full matrix elements in PBEsol, on HSE06's bands gives BN (boron nitride) (#216) (carriers: holes) a full-matrix-element hole mobility of 370 cm² V⁻¹ s⁻¹.
full matrix elements in PBEsol, on HSE06's bands predicts that RuSi2 (Cmce) has a full-matrix-element hole mobility of 1500 cm² V⁻¹ s⁻¹.